According to r2SCAN meta-GGA, La2Zn3Ga [Fmmm, no. 69] has a shortest Zn–Ga bond length of 2.56 Å and a shortest La–Zn bond length of 3.23 Å.

According to r2SCAN meta-GGA, Pd5Au5In2 [C2/m, no. 12] has a shortest Pd–In bond length of 2.80 Å and a shortest Pd–Au bond length of 2.83 Å.

At the r²SCAN+rVV10 level, (NH3OH)Cl [P2_1/c, no. 14] shows a shortest H–O bond length of 1.00 Å, a shortest N–H bond length of 1.04 Å and a shortest H–Cl bond length of 2.04 Å.

At the r2SCAN meta-GGA level, Ti2FeRu [P4/mmm, no. 123] shows a shortest Ti–Fe bond length of 2.59 Å and a shortest Ti–Ru bond length of 2.64 Å.

At the r2SCAN meta-GGA level, Mg2Cu3Ge [P6_3/mmc, no. 194] shows a closest Cu–Cu contact distance of 2.45 Å, a shortest Cu–Ge bond length of 2.49 Å and a shortest Mg–Cu bond length of 2.87 Å.

At the r2SCAN meta-GGA level, ScSnF5 [C2/c, no. 15] shows a shortest Sc–F bond length of 1.99 Å and a shortest Sn–F bond length of 2.13 Å.

At the r2SCAN meta-GGA level, Ir2Ga [C2/m, no. 12] shows a shortest Ir–Ga bond length of 2.55 Å.

According to r2SCAN meta-GGA, Mo2RhPd [P4/mmm, no. 123] has a closest Mo–Mo contact distance of 2.71 Å, a closest Pd–Pd contact distance of 2.71 Å and a closest Rh–Rh contact distance of 2.71 Å.

At the r2SCAN meta-GGA level, NbNiCuIn [F-43m] shows a shortest Nb–Cu bond length of 2.68 Å, a shortest Nb–Ni bond length of 2.68 Å and a shortest Ni–In bond length of 2.68 Å.

At the r²SCAN+U+rVV10 level, MgV6O5F19 [P1, no. 1] shows a shortest V–O bond length of 1.60 Å, a shortest V–F bond length of 1.71 Å and a shortest Mg–F bond length of 1.94 Å.

At the r2SCAN meta-GGA level, U2W2C3 [C2/m, no. 12] shows a shortest W–C bond length of 2.05 Å and a shortest U–C bond length of 2.44 Å.

According to r2SCAN meta-GGA, Ta2MnCoIr2Zn2 [P-4m2, no. 115] has a shortest Ta–Co bond length of 2.63 Å, a shortest Ta–Ir bond length of 2.63 Å, a shortest Co–Zn bond length of 2.64 Å, a shortest Ir–Zn bond length of 2.64 Å and a shortest Mn–Zn bond length of 2.67 Å.

At the r²SCAN+U level, KPu2SnCl8 [P2/m, no. 10] shows a shortest Pu–Cl bond length of 2.78 Å, a shortest Sn–Cl bond length of 2.82 Å and a shortest K–Cl bond length of 3.06 Å.

According to r²SCAN+rVV10, BaO [Pm-3n, no. 223] has a shortest Ba–O bond length of 2.57 Å.

According to r2SCAN meta-GGA, HgTeO3 [P-1] has a shortest Te–O bond length of 1.87 Å and a shortest Hg–O bond length of 2.07 Å.

According to r²SCAN+rVV10, C12H12F4O8Zn [P-1, no. 2] has a shortest H–O bond length of 0.99 Å, a shortest H–C bond length of 1.09 Å, a shortest C–O bond length of 1.24 Å, a shortest C–F bond length of 1.33 Å, a closest C–C contact distance of 1.38 Å and a shortest Zn–O bond length of 2.08 Å.